Formula  Theory  Distance to the nearest Al atom (at the easiest hop's saddle) [Å]  Height above the clean surface's outermost atom (at the easiest hop's saddle) [Å]  Magnitude of its Hirshfeld spin moment (at the easiest hop's saddle) [μB]
lone Hf ad-atom on Al(110)  r2SCAN+rVV10  2.60  1.97  0.87